DFT results

According to B3LYP-D4/C-PCM, the aqueous cleavage of the Si-O bond of SiF3-OB(OH)3⁻ (a cluster model of borosilicate glass) by F⁻ (3 further explicit waters, etchant at 1 mol/L, associative path) (remark: this method missed its lab check; continuum solvation is poor at so high a charge) has a Gibbs energy rise at 25 °C (between the two points that set ωB97M-V's barrier) of 49.6 kJ/mol.